NaIn2Ga (space group Pnma) by r²SCAN+rVV10 → shear modulus G 11 GPa, Young's modulus 31 GPa
YInO3 (space group P63cm) by AMSET (on r²SCAN's bands) → mobility μp of holes in the photodiode material 8.1 cm²/(V s)
CrB-type HfAl (space group Cmcm) by r2SCAN meta-GGA → crystal density 9.09 g/cc, decomposition energy ΔEd (compound minus competing phases) 20 meV atom⁻¹, cohesive energy Ec 5.43 eV per atom, DOS at EF 0.51 per eV per atom; vs measured: density = 9.042 g/cm³ (X-ray)
melilite-type distrontium zinc disilicate by r²SCAN0 → theoretical band gap Eg 6.94 eV